Computed values

| crystal | case | method | remark | Bader charge on the kicked Si atom before the kick [e] | mean Bader charge on the bonded Si neighbors before the kick [e] |
|---|---|---|---|---|---|
| initially bare Si(100), with buckled dimers (p(2×2)), then modified (added Cl: 6.8 per nm²) | recoil ejection of SiCl from the surface, kick along the outward normal to the group SiCl as a whole, which has 3 Si-Si bonds to the surface and whose Si lies 1.94 Å below the highest atom, 1.18 nm² cell at 0 K | r²SCAN | Bader's method divides the host's own bonds unreliably | 0.68 | 0.28 |